r²SCAN+rVV10//rev-vdW-DF2 predicts that PtF6* → PtF5* + F* on Si-terminated PtSi(011) (b < a < c) with 2.5 H nm⁻² preadsorbed (A = 1.58 nm²) (remark: the same calculation in rev-vdW-DF2 missed its lab check on clean surfaces' barriers; any barrier to entering the layer is left out; further bonds break past the saddle) has an energy of the transition state relative to the gas-phase reactant of -7.22 eV.

RPBE predicts that Mg at the Σ3 (112)[1-10] symmetric tilt grain boundary in fcc Ir (1.38 solute atoms per nm²) (remark: the same calculation in r2SCAN missed its lab check) has a segregation energy from its most stable site in bulk Ir (negative if bound) (most stable site) of -0.08 eV.